DFT results

crystal  space group  case  theory  remark  result
CuO4Y2 (1 1 0) surface  Cmce, orthorhombic  9.8 Å thin film  HISS  doubtful: it includes the strain energy of another functional's geometry  surface energy 1.60 J/m²
Cd2MgTe3  Cc, monoclinic  -  GGA-PBEsol  -  electron effective mass 0.10 mₑ
CGe5Si3Sn3  Cm, monoclinic  bismuth atom occupying a germanium lattice site (Bi_Ge) (site 1 of 5), site fraction 1/15  r2SCAN meta-GGA  -  DOS within ~0.4 eV of EF 0.134 states/eV per atom
NbSi4Ti (1 1 0) surface  F222, orthorhombic  4.1 Å thin film  GGA-PBEsol  -  workfunction 4.20 eV
Mo2RuTe4 (1 0 0) surface  P-1, triclinic  13.8 Å thin film  LAK  -  valence band maximum below the vacuum level 4.62 eV
Ga2Ru2Sc  P4/mbm, tetragonal  -  HSE06 hybrid DFT  -  DOS within ~0.4 eV of EF 0.283 states/eV per atom
Co3CrMg2S8  R-3m, rhombohedral  neutral sulfur on the magnesium site (S_Mg), 28-atom supercell, elemental reference states  HSE06 hybrid DFT  not the ground state; doubtful: it includes the strain energy of another functional's geometry  defect formation enthalpy ΔHf 5.32 eV
GePtTe (0 0 1) surface  P213, cubic  6.3 Å thin film  r2SCAN meta-GGA  -  workfunction 4.44 eV